Simulation summary

According to r2SCAN ΔSCF, an O atom (bonded to 1 Ti at 1.87 Å and 2 Hf at 2.07 to 2.27 Å; 2.0 Å from the defect's centre; 2.1 Å into the monoclinic HfO2(010) from the electrode's outer plane) at a Ti vacancy (in the electrode's outer plane) in a stack of TiN(001)/m-HfO2(010)/TiN(001) stack with 3.7 extra O atoms per nm² (remark: atoms' shifts narrowly missed their lab check; one small model of the interface; includes a wider rearrangement of the stack; atoms move off their sites) has a core-level O 1s binding-energy shift (relative to the same atom without the defect) of 0.49 eV.
According to HSE06 ΔSCF on r2SCAN geometries, an O atom (of a hydroxyl; neighbours In at 2.22 Å (which has 6 O), In at 2.26 Å (6 O), Zn at 2.29 Å (5 O); H at 0.973 Å; 0.97 Å from the defect) at interstitial H (charge +1; as a hydroxyl; nearest metals Zn at 2.3 Å, Zn at 2.5 Å, In at 2.7 Å, In at 2.7 Å and In at 2.7 Å) in amorphous In-Zn oxide (In:Zn = 1:2) (remark: a learned potential made the glass; without the cell's charged background, about 0.2 eV higher per unit of positive charge) has a core-level O 1s binding-energy shift (relative to its element's mean in the defect-free film) of 1.42 eV.
According to LAK ΔSCF on r2SCAN geometries, an O atom (neighbours Ga at 1.84 Å (which has 4 O), Zn at 1.89 Å (4 O), Ga at 1.90 Å (4 O); 2.04 Å from the defect) at an O vacancy (charge +2; the missing O was bonded to 1 Ga and 2 Zn; nearest metals Zn at 1.9 Å, Ga at 2.2 Å, Zn at 2.6 Å, Ga at 3.2 Å and Ga at 3.9 Å) in amorphous Ga-Zn-O with Ga:Zn = 1:2 (remark: not checked against measurements; a learned potential made the glass; includes a lasting rearrangement of the glass; without the cell's charged background, about 0.2 eV higher per unit of positive charge) has a core-level O 1s binding-energy shift (relative to its element's mean in the defect-free film) of 1.21 eV.
According to PBEsol ΔSCF on r2SCAN+rVV10 geometries, an O atom (in C10H26MoN3O; bonded to H and Mo; accepting 2 H bonds from O, donating an H bond to O) of the adsorbed product of the step O-Mo(NtBu)2(NMe2)* + H2O → O-Mo(NtBu)(NHtBu)(NMe2)(OH)* (earlier: Mo(NtBu)2(NMe2)2 binds at O-H and loses NMe2 as HNMe2) on SiO2(101) (α-cristobalite, single SiOH: 4.9 nm⁻²) (surface coverage 0.61 nm⁻²) (remark: not checked against measurements; the product may have lower forms) has a core-level O 1s binding-energy shift (relative to O bonded to 2 H in gaseous H2O) of -3.39 eV.
At the HSE06 ΔSCF on r2SCAN geometries level, an O atom (neighbours Zn at 2.00 Å (which has 4 O), In at 2.05 Å (5 O), In at 2.13 Å (6 O), Zn at 2.18 Å (5 O)) in a-InGaZnO (In:Ga:Zn = 2:1:3) (no defects, quench #6) (remark: not checked against measurements; a learned potential made the glass) shows a core-level O 1s binding-energy shift (relative to its element's mean in the defect-free film) of -0.28 eV.
According to HSE06 ΔSCF, an O atom (bonded to 2 Si at 1.64 to 1.75 Å with an angle of 106°; 3.0 Å from the defect's centre; 2.1 Å into the amorphous SiO2 from the interface) at interstitial H (charge -1; 1.2 Å into the amorphous SiO2 from the interface) in a stack of SiO2/4H-SiC(1-100) (remark: atoms' shifts narrowly missed their lab check; one small model of the interface; its carriers may lie in a trap of the stack's own; atoms move off their sites; the H stays a proton, with its electrons on the stack's own atoms) has a core-level O 1s binding-energy shift (relative to the mean line inside the amorphous SiO2 without the defect) of -2.46 eV.
At the LAK ΔSCF on r2SCAN geometries level, an O atom (neighbours Zn at 1.90 Å (which has 3 O), Zn at 1.95 Å (4 O), Zn at 2.02 Å (4 O), Zn at 2.16 Å (5 O); 2.62 Å from the defect) at an O vacancy holding one H (charge -1; as H on metal; the missing O was bonded to 2 In and 1 Zn; nearest metals Zn at 1.9 Å, In at 2.1 Å, In at 2.2 Å, Zn at 2.6 Å and Zn at 2.9 Å) in amorphous In-Zn-O with In:Zn = 1:3 (remark: not checked against measurements; a learned potential made the glass; it may ionize in a larger cell; metals trap two of the electrons, and in HSE06 such forms are almost never as stable as charge +1; without the cell's charged background, about 0.2 eV higher per unit of positive charge) shows a core-level O 1s binding-energy shift (relative to its element's mean in the defect-free film) of 0.10 eV.
At the HSE06 ΔSCF on r2SCAN geometries level, the O atom (of those within 4 Å) whose 1s level changes most at an O vacancy holding one H (charge +1) in amorphous Ga-Zn-O with Ga:Zn = 1:5 (remark: not checked against measurements; a learned potential made the glass; without the cell's charged background, about 0.2 eV higher per unit of positive charge; some sites include a lasting rearrangement of the glass) shows a core-level O 1s binding-energy shift (relative to its element's mean in the defect-free film, mean over 22 sites) of 0.15 eV, a core-level O 1s binding-energy shift (relative to its element's mean in the defect-free film, lowest of 22 sites) of -0.69 eV, a core-level O 1s binding-energy shift (relative to its element's mean in the defect-free film, highest of 22 sites) of 0.96 eV, a core-level O 1s binding-energy shift (relative to its element's mean in the defect-free film, mean over the 7 sites where it's bonded to 1 Ga and 2 Zn) of -0.11 eV, a core-level O 1s binding-energy shift (relative to its element's mean in the defect-free film, mean over the 7 sites where it's bonded to 1 Ga and 3 Zn) of 0.65 eV and a core-level O 1s binding-energy shift (relative to its element's mean in the defect-free film, mean over the 4 sites where it's bonded to 3 Zn) of -0.53 eV.
At the r2SCAN ΔSCF on HSE06 geometries level, an O atom (bonded to 2 Si at 1.59 to 1.65 Å with an angle of 129°; 3.9 Å from the defect's centre; 3.3 Å into the amorphous SiO2 from the interface) at an N vacancy (charge +3; 0.6 Å into the GaN from the interface) in a stack of SiO2/GaN(1-100) (remark: atoms' shifts narrowly missed their lab check; one small model of the interface; includes a wider rearrangement of the stack; atoms move off their sites; not converged with the cell's size) shows a core-level O 1s binding-energy shift (relative to the mean line inside the amorphous SiO2 without the defect) of 3.04 eV.
According to r2SCAN ΔSCF on HSE06 geometries, an added O atom (bonded to 2 Al at 1.78 to 1.84 Å and 1 In at 2.12 Å; 0.3 Å into the amorphous Al2O3 from the interface) at interstitial O (charge -2; 0.3 Å into the amorphous Al2O3 from the interface) in a stack of all-amorphous Al2O3-on-InGaZn4O7 stack (remark: atoms' shifts narrowly missed their lab check; one small model of the interface; includes a wider rearrangement of the stack; atoms move off their sites) has a core-level O 1s binding-energy shift (relative to the mean line inside the amorphous Al2O3 without the defect) of -0.36 eV.
At the PBEsol ΔSCF on HSE06 geometries level, an O atom (bonded to 2 Si at 1.67 Å with an angle of 164°; 2.7 Å from the defect's centre; 2.8 Å into the amorphous SiO2 from the Si/SiO2 interface at the channel's lower face) at interstitial H (charge +1; 2.8 Å into the amorphous SiO2 from the SiO2/Hf0.5Zr0.5O2 interface nearest the channel's lower face) in a stack of Hf0.5Zr0.5O2/SiO2/Si(001) (remark: atoms' shifts narrowly missed their lab check; one small model of the interface) shows a core-level O 1s binding-energy shift (relative to the same atom without the defect) of 0.33 eV, an initial-state part of the O 1s shift (relative to the same atom without the defect) of 0.36 eV and a final-state (screening) part of the O 1s shift (relative to the same atom without the defect) of -0.03 eV.
At the HSE06 ΔSCF on r2SCAN geometries level, an O atom (neighbours Ga at 1.85 Å (which has 5 O), In at 2.09 Å (5 O), In at 2.12 Å (4 O); 2.53 Å from the defect) at an O vacancy holding one H (charge +1; as H on metal; the missing O was bonded to 2 In, 1 Ga and 1 Zn; nearest metals In at 2.0 Å, In at 2.1 Å, Ga at 2.7 Å, Zn at 2.9 Å and Zn at 3.0 Å) in amorphous In-Ga-Zn oxide (In:Ga:Zn = 3:2:1) (remark: not checked against measurements; a learned potential made the glass; without the cell's charged background, about 0.2 eV higher per unit of positive charge) shows a core-level O 1s binding-energy shift (relative to its element's mean in the defect-free film) of -0.23 eV.
At the PBEsol ΔSCF on HSE06 geometries level, an O atom (bonded to 2 Si at 1.67 to 1.71 Å with an angle of 121°; 2.6 Å from the defect's centre; 0.9 Å into the amorphous SiO2 from the Si/SiO2 interface at the channel's upper face) at an O vacancy (charge 0; 2.2 Å into the amorphous SiO2 from the SiO2/HfO2 interface nearest the channel's upper face) in a stack of HfO2/SiO2 on Si(110) (remark: atoms' shifts narrowly missed their lab check; one small model of the interface) shows a core-level O 1s binding-energy shift (relative to the mean line inside the amorphous SiO2 on the channel's upper face without the defect) of -1.72 eV, an initial-state part of the O 1s shift (relative to the mean line inside the amorphous SiO2 on the channel's upper face without the defect) of -0.66 eV and a final-state (screening) part of the O 1s shift (relative to the mean line inside the amorphous SiO2 on the channel's upper face without the defect) of -1.06 eV.
According to PBEsol ΔSCF on HSE06 geometries, an O atom (bonded to 1 H at 0.97 Å, 1 Zn at 2.01 Å and 1 In at 2.10 Å; bonded to the added H; 6.7 Å into the amorphous InGaZnO4 from the interface) at interstitial H (charge +1; 6.8 Å into the amorphous InGaZnO4 from the interface) in a stack of all-amorphous HfO2-on-InGaZnO4 stack (remark: atoms' shifts narrowly missed their lab check; one small model of the interface) has a core-level O 1s binding-energy shift (relative to the same atom without the defect) of 1.65 eV, an initial-state part of the O 1s shift (relative to the same atom without the defect) of 0.95 eV and a final-state (screening) part of the O 1s shift (relative to the same atom without the defect) of 0.70 eV.
According to HSE06 ΔSCF on r2SCAN+rVV10 geometries, an O atom (in C6H15O3Si; bonded to C and Si, and to Hf of the surface; O-C 1.45 Å, O-Si 1.63 Å, O-surface Hf 2.68 Å) of reacted Si(OEt)4 (split into C6H15O3Si (on Hf and O) and C2H5O (on Hf)) on clean m-HfO2(001) (surface coverage 0.95 nm⁻²) (remark: not checked against measurements; the surface is metastable, as it has a lower form; other products may be lower) has a core-level O 1s binding-energy shift (relative to O bonded to C and Si in gaseous Si(OEt)4) of 1.21 eV.
According to HSE06 ΔSCF on r2SCAN geometries, an O atom (neighbours Zn at 1.94 Å (which has 4 O), Zn at 1.94 Å (4 O), In at 2.14 Å (6 O); 3.61 Å from the defect) at an O vacancy (charge 0; the missing O was bonded to 1 In and 3 Zn; nearest metals In at 1.8 Å, Zn at 1.9 Å, Zn at 2.1 Å, Zn at 2.7 Å and Zn at 3.7 Å) in amorphous In-Ga-Zn oxide (In:Ga:Zn = 5:1:6) (remark: not checked against measurements; a learned potential made the glass) has a core-level O 1s binding-energy shift (relative to its element's mean in the defect-free film) of -0.23 eV.